First-principles data

* Cd<sub>4</sub>Mg<sub>2</sub>Zn<sub>2</sub>Se<sub>3</sub>Te<sub>5</sub> (Pm): r2SCAN mean distance from Zn to its 4 nearest neighbours 2.594 Å, mean distance from Mg to its 4 nearest neighbours 2.711 Å
* InGaSc<sub>2</sub>O<sub>6</sub> (Cm): revPBE volume 13 Å³/atom